DFT results

BeAl2SiN4 (space group Pc), (010) surface by DFT (r2SCAN) -> ionisation energy 5.75 eV
hexagonal RbB$_{4}$N$_{4}$ (space group P$\bar{6}$m2) by DFT (r2SCAN) -> enthalpy of formation -1.20 eV atom⁻¹
monoclinic CsGaTe$_{2}$ (space group C2/c) by hybrid DFT (HSE06) -> computed E$_{gap}$ 2.12 eV
hexagonal Hf$_{2}$Bi(0001) slab (space group P6$_{3}$/mmc) by DFT-PBEsol -> work function Φ 4.70 eV
orthorhombic La$_{2}$Pt$_{5}$Bi$_{3}$ (space group Ibam) by DFT (r2SCAN) -> volume per atom 23.9 Å^3/atom
cubic RhAsSe (space group P2$_{1}$3) by r2SCAN+rVV10 -> modulus of rigidity 94 GPa, elastic modulus (E) 234 GPa
orthorhombic Co$_{5}$Si$_{3}$ (space group Pbam) by DFT (r2SCAN) -> net magnetization 0.00 Bohr magnetons per atom
orthorhombic ZnAl$_{2}$SiN$_{4}$ (space group Cmc2$_{1}$) by DFT (r2SCAN) -> net magnetization 0.00 Bohr magnetons per atom
Ti7Hg3C6 (space group P-3m1) by DFT (r2SCAN) -> volume per atom 12.7 Å^3/atom
monoclinic SnSiO$_{3}$ (space group P2/c) by DFT-PBEsol -> volume per atom 14.7 Å^3/atom
trigonal PbGe$_{2}$O$_{6}$(10$\bar{1}$1) slab (space group P$\bar{3}$1m) by HSE06, as a correction to r2SCAN+rVV10 -> ionisation energy calculated with HSE06 9.13 eV, EA (HSE06, most stable surface) 7.37 eV
Ca3YbLu2Nb2O12 (space group P1) by a fit to the RPA's screening (on r2SCAN's bands) -> inverse screening length 1.38 Å⁻¹